## first reaction intermediate formed when HF breaks the Si-Ge bond of Si(OH)3-GeH3 (a model cluster for SiGe) in water, 3 further explicit waters, etchant at 1 mol/L, associative path; at this point: adduct
B3LYP-D4/C-PCM results
Si-Ge distance (bond to the leaving group): 2.403 Å
Si-F distance (new bond): 1.760 Å
angle between the new bond and the bond to the leaving group: 88 degrees

## TS3 for Si–Ge bond cleavage in SiH(GeH3)F-GeH3 (SiGe cluster model) by aqueous HF2⁻, 3 further explicit waters, etchant at 1 mol/L, associative path; at this point: Si-F forms and H transfer
B3LYP-D4/C-PCM results
Si-Ge distance (bond to the leaving group): 4.146 Å
magnitude of the imaginary frequency: 170 cm-1
Si-F distance (forming bond): 2.398 Å
angle between the forming bond and the bond to the leaving group: 92 degrees

## first intermediate on the reaction path for Si–Ge cleavage by OH⁻(aq) in SiGe modeled as the SiH2(OH)-Ge(GeH3)3 cluster, 3 further explicit waters, etchant at 1 mol/L, associative path; at this point: adduct
B3LYP-D4/C-PCM results
Si-Ge distance (bond to the leaving group): 2.442 Å

## SiH2(OH)-Ge(GeH3)3 cluster model of SiGe at the second transition state of silicon–germanium bond scission by OH⁻ in aqueous medium, 3 further explicit waters, etchant at 1 mol/L, associative path; at this point: Si-Ge breaks
B3LYP-D4/C-PCM results
Si-Ge distance (bond to the leaving group): 2.581 Å
magnitude of the imaginary frequency: 95 cm-1

## first intermediate in the aqueous cleavage of the Si-Ge bond of Si(GeH3)(OH)2-GeH3 (a cluster model of SiGe) by HF with HCl, 3 further explicit waters, etchant at 1 mol/L, its parts already together, associative path; at this point: adduct
B3LYP-D4/C-PCM results
Si-Ge distance (bond to the leaving group): 2.522 Å
Si-F distance (new bond): 1.759 Å
angle between the new bond and the bond to the leaving group: 180 degrees

## second intermediate in the aqueous cleavage of the Si-Ge bond of Si(OSiH3)(GeH3)2-GeH3 (a cluster model of SiGe under its native oxide) by OH⁻, 3 further explicit waters, etchant at 1 mol/L, associative path; at this point: with the bond broken and a new group on the center
B3LYP-D4/C-PCM results
Si-Ge distance (bond to the leaving group): 4.486 Å

## third transition state in the aqueous cleavage of the Si-Ge bond of Si(GeH3)2(OH)-GeH3 (a cluster model of SiGe) by water, 3 further explicit waters, in pure water, associative path; at this point: Si-Ge breaks and H transfer
B3LYP-D4/C-PCM results
Si-Ge distance (bond to the leaving group): 2.634 Å
magnitude of the imaginary frequency: 310 cm-1

## first intermediate in the aqueous cleavage of the Si-Ge bond of Si(OSiH3)3-GeH3 (a cluster model of SiGe under its native oxide) by F⁻, 3 further explicit waters, etchant at 1 mol/L, associative path; at this point: adduct
B3LYP-D4/C-PCM results
Si-Ge distance (bond to the leaving group): 2.399 Å
Si-F distance (new bond): 1.759 Å
angle between the new bond and the bond to the leaving group: 86 degrees

## the third transition state in the aqueous cleavage of the Si-Ge bond of Si(OH)3-GeH3 (a cluster model of SiGe) by water, 3 further explicit waters, in pure water, associative path; at this point: H transfer
B3LYP-D4/C-PCM results
Si-Ge distance (bond to the leaving group): 4.200 Å
magnitude of the imaginary frequency: 714 cm-1

## the first transition state in the aqueous cleavage of the Si-Ge bond of SiH2F-GeH3 (a cluster model of SiGe) by HF, 3 further explicit waters, etchant at 1 mol/L, associative path; at this point: Si-F forms and H transfer
B3LYP-D4/C-PCM results
Si-Ge distance (bond to the leaving group): 2.388 Å
magnitude of the imaginary frequency: 86 cm-1
Si-F distance (forming bond): 2.346 Å
angle between the forming bond and the bond to the leaving group: 81 degrees

## the first intermediate in the aqueous cleavage of the Si-Ge bond of SiH2F-GeH3 (a cluster model of SiGe) by OH⁻, 3 further explicit waters, etchant at 1 mol/L, associative path; at this point: adduct
B3LYP-D4/C-PCM results
Si-Ge distance (bond to the leaving group): 2.409 Å
Si-O distance (new bond): 1.807 Å
angle between the new bond and the bond to the leaving group: 95 degrees

## the intermediate in the aqueous oxidation of the Si-Ge bond of Si(GeH3)(OH)2-GeH3 (a cluster model of SiGe) by H2O2 with HF, 3 further explicit waters, etchant at 1 mol/L, its parts already together, multistep oxidation; at this point: adduct
B3LYP-D4/C-PCM results
Si-Ge distance (bond to the leaving group): 2.401 Å

## intermediate in the aqueous oxidation of the Si-Ge bond of SiF3-GeH3 (a cluster model of SiGe) by HO2⁻, 3 further explicit waters, etchant at 1 mol/L, multistep oxidation; at this point: adduct
B3LYP-D4/C-PCM results
Si-Ge distance (bond to the leaving group): 2.409 Å
Si-O distance (new bond): 1.769 Å
angle between the new bond and the bond to the leaving group: 87 degrees

## aqueous SiH2(OH)-Ge(GeH3)3, before any attack on the bond shown by the dash
B3LYP-D4/C-PCM results
Si-Ge distance (bond to the leaving group): 2.387 Å

## INT2 for Si–Ge bond cleavage in Si(GeH3)3-GeH3 (SiGe cluster model) by aqueous OH⁻, 3 further explicit waters, etchant at 1 mol/L, associative path; at this point: with the bond broken and a new group on the center
B3LYP-D4/C-PCM results
Si-Ge distance (bond to the leaving group): 4.066 Å
Si-O distance (new bond): 1.683 Å
angle between the new bond and the bond to the leaving group: 50 degrees

## first transition structure for hydrolytic scission of the Si-Ge bond of SiH(GeH3)2-GeH3, a molecular model of SiGe, in water, 3 further explicit waters, in pure water, associative path; at this point: Si-O forms and 2 H transfers
B3LYP-D4/C-PCM results
Si-Ge distance (bond to the leaving group): 2.624 Å
magnitude of the imaginary frequency: 375 cm-1
Si-O distance (forming bond): 1.869 Å
angle between the forming bond and the bond to the leaving group: 175 degrees